Calculated properties

Calculations on orthorhombic AgBr₂Cl₃Li₂Na₂ [Imm2] with r2SCAN meta-GGA yield an electron effective mass m* of 0.45 m_0.

With DFT (PBEsol), we obtain for Fe3Co [Cmmm] a Fermi-surface average of v_F of 3.173 10⁵ m/s, a spin polarization near the Fermi level of -6.33 % and a highest spin magnetic moment among all atomic sites of 2.405 μB.

With WC, we obtain for a (1 1 0)-oriented surface of zinc-blende cadmium monosulfide [F4̄3m] (d_slab = 6.2 Å) a valence band maximum below the vacuum level of 5.92 eV. Experimentally, CdS (phase not stated) has an ionisation energy of 6.7 eV (single crystal, (110) face, 1x1 surface).

Calculations on trigonal CN₂Ti₃ [P3̄m1] with DFT (PBE) (remark: without LO-TO splitting) yield an ω_max(Γ) of 643 1/cm.

With PBE+D4, we obtain for La on the Ca site in MgCu2-type Al₂Ca (12.5% La doping) an electronic density of states near the Fermi level (within about 0.4 eV) of 0.501 states/eV per atom.

Calculations on the (010) surface of Ta2AsP [Imm2] (6.8 Å film) with DFT (PBE) yield an electron work function of 4.72 eV.

Calculations on the (110) surface of PtNi3 [P4/mmm] (5.6 Å film) with DFT (PBEsol) yield a theoretical E_g of 0.00 eV.

With DFT (PBEsol), we obtain for a (1 0 0)-oriented surface of tetragonal Cl₂ILi₃ [I4/mmm] (d_slab = 9.7 Å) (remark: doubtful: the cell's symmetry or starting geometry may have kept it from a lower structure) an EA of 1.95 eV.

With DFT (PBEsol), we obtain for the neutral Ni vacancy in monoclinic CoNiPt₂ [P2/m] (32-atom supercell, referenced to the pure elements) a formation energy E_f of 1.40 eV.

With SevenNet-l3i5 (machine-learned potential), we obtain for Zn on the Ag site (next to 4 Br and 2 Cl) in cubic Ag₄Br₃Cl [Pm3̄m] (1 in every 16 substituted) a ΔE_sub of -0.65 eV.

With DFT (PBE), we obtain for the (11-20) surface of Sc4CdPb [P-6m2] (10.0 Å film) (remark: doubtful: it includes the strain energy of another functional's geometry) a surface energy per unit area of 1.11 J/m².

With DFT-LDA, we obtain for a freestanding sheet of 4H-stannic sulfide (1 monolayer) a valence band maximum below the vacuum level of 6.93 eV. In the lab, SnS2 (P-3m1) shows an ionisation energy of 6.44 eV (single crystal, 300 K, slight surface contamination, possible band bending, XPS).